Simulation summary

Q: What does HISS give for Sn on Ga's site with added H near the interface of amorphous Al2O3 on β-Ga2O3(-201) (0.5 Å into the β-Ga2O3 from interface 1) (remark: one site in one model; a metastable level in HSE06; includes a wider rearrangement of the stack; the same calculation in HSE06 missed its lab check)?
A: The defect transition energy (+1/0) measured upward from the top of the β-Ga$_2$O$_3$ valence band is 3.18 eV.

Q: What does r2SCAN give for C on O's site near the interface of amorphous SiO2 on β-Ga2O3(-201) (distance into β-Ga$_2$O$_3$ from interface 1: 3.2 Å) (remark: one site in one model; includes a wider rearrangement of the stack; an unsure charge correction; its depth differs with its charge; the same calculation in HSE06 missed its lab check)?
A: The defect transition energy (+6/+4) measured upward from the top of the β-Ga$_2$O$_3$ valence band is 1.19 eV.